Calculations on OH/a-Al2O3 (7.2 F nm⁻²) (coverage 0.90 × 10¹⁴ cm⁻², molecular state) with r2SCAN+rVV10 (remark: one small patch, and a learned potential made the glass; the surface is metastable, as it has a lower form) yield a net QTAIM charge of the adsorbate of -0.86 e, an E_vac(after adsorption) − E_vac(before adsorption) of -0.42 eV and an absolute Hirshfeld spin moment of the adsorbate of 0.01 Bohr magnetons.
With rev-vdW-DF2, we obtain for CH adsorbed on Ru(0001) with an F precoverage of 7.9 nm⁻² (1.02 nm² surface supercell) a net atoms-in-molecules (AIM) charge of the adsorbate of -0.36 e, a work function change upon adsorption, ΔΦ of -0.18 eV and a highest unscaled harmonic adsorbate frequency ω_max of 2955 cm⁻¹.
Calculations on EtCOOH adsorbed on Si0.5Ge0.5(100)-(2×1), with one H on each dimer atom (coverage 0.82 per nm², intact) with r2SCAN+rVV10 (remark: one random arrangement of the alloy; at best metastable, as a reacted form is lower in r2SCAN+rVV10) yield a net QTAIM charge of the adsorbate of -0.04 e and an E_vac(after adsorption) − E_vac(before adsorption) of -0.36 eV.
With rev-vdW-DF2, we obtain for Rh(acac)(CO)2 adsorbed on Rh(111) precovered with 6.4 CH3 per nm² (1.57 nm² cell, acac: acetylacetonate) a net atoms-in-molecules (AIM) charge of the adsorbate of -0.45 e, a work function change upon adsorption, ΔΦ of -0.11 eV and a highest unscaled harmonic adsorbate frequency ω_max of 3113 cm⁻¹.